We ran DFT (r2SCAN) on Cu₂TlAlSe₄ [I4̄, No. 82] and found that its ΔHf is -0.5 eV per atom.
We ran hybrid DFT (HSE06) on Co₂PdNi₂ [C2/m, No. 12] and found that its ΔHf is -0.2 eV per atom.
We ran SevenNet-l3i5 (machine-learned potential) on NaO₂Cl [Cmcm, No. 63] (remark: doubtful: it relaxed to a cell whose proportions differ from the given one's by over 8%) and found that its ΔHf is -0.6 eV per atom. When NaO2Cl (C2/c) is measured, the formation enthalpy is -0.795 eV/atom (298.15 K).
We ran mBEEF on CdAl4P4Te [R3m] and found that its ΔHf is -0.6 eV per atom.